| Formula | Symmetry | System | Theory | Heat of formation [eV atom⁻¹] | experiment |
|---|---|---|---|---|---|
| Sr3Er2O5Br2 | I4/mmm, #139 | - | r2SCAN | -3.21 | - |
| Ti2CuN | Cmcm, #63 | - | r2SCAN | -1.09 | - |
| Sr2GdMoO6 | P21/c | - | r2SCAN+U | -3.03 | - |
| delafossite CuGaO2 | - | - | r2SCAN+rVV10 | -1.55 | - |
| Ti8N5 | P-4m2 | - | r2SCAN | -1.58 | - |
| osarsite (OsAsS) | P2_1/c, #14 | - | r2SCAN | -0.44 | - |
| CaLa8Ir4 | I4/m, #87 | - | r2SCAN | -0.53 | - |
| Ta36B24F | P4/m, #83 | non-spin-polarized | r2SCAN | -0.70 | - |
| ScHfBi | I4/mmm, #139 | non-spin-polarized | r2SCAN+rVV10 | -0.48 | - |
| TaO2Br | Cmcm, #63 | - | HSE06 | -2.39 | - |
| HfZr2Ir3 | Immm, #71 | - | r2SCAN | -1.03 | - |
| In3Te2Se | I4/mmm, #139 | - | r2SCAN+rVV10 | -0.43 | - |
| BaMg6Hg2 | P4/mmm, #123 | - | r2SCAN | -0.23 | - |
| Ca8Mo15O32Se | P1, #1 | - | r2SCAN+U | -2.28 | - |
| W5Re | Cmmm | - | r2SCAN | 0.02 | - |
| La15LuCu16O48 | R3, #146 | - | r2SCAN+U | -2.26 | - |
| Ga2Ti5N3 | R-3m, #166 | - | r2SCAN | -1.44 | - |
| ramsdellite TiO2 | Pnma | no spin | r2SCAN+U | -3.24 | TiO2 (phase not stated): formation enthalpy -218 kcal/mol, or -3.151 eV/atom (298 K) |
| CuNbO3 | C2/m, #12 | - | r2SCAN | -2.13 | - |
| BaY4Si5O17 | P2_1/m, #11 | - | r2SCAN | -3.47 | - |
| Cu6TaNbTe8 | P-4m2 | - | r2SCAN+rVV10 | -0.31 | - |
| Hf4ZrC5 | I4/m, #87 | - | r2SCAN | -1.07 | - |
| Ti7NbC8 | Fm-3m, #225 | - | r2SCAN | -0.96 | - |
| NdTaO4 | C2/c | - | r2SCAN+rVV10 | -3.54 | - |
| Ca4Ti3O10 | Pbca | - | r2SCAN+U | -3.43 | formation enthalpy -3.4536 eV/atom (298 K) |
| Li4NiFe3(PO4)4 | Pm, #6 | - | r2SCAN+U | -2.34 | - |
| Cd2Zn2Te3Se | C2 | - | r2SCANh | -0.66 | - |
| NiAs-type BaO | - | - | r2SCAN+rVV10 | -2.82 | BaO (Fm-3m): formation enthalpy -554 kJ/mol (298 K) |
| Sc2Hg3In3 | Pmmm, #47 | - | r2SCAN+rVV10 | -0.39 | - |
| Sc2OsSn | P4/mmm | - | r2SCAN | -0.59 | - |
| Hf2Al3C4 | P6_3/mmc, #194 | - | r2SCAN | -0.63 | - |
| La5Ge2C2 | Pnma | - | r2SCAN+rVV10 | -0.58 | - |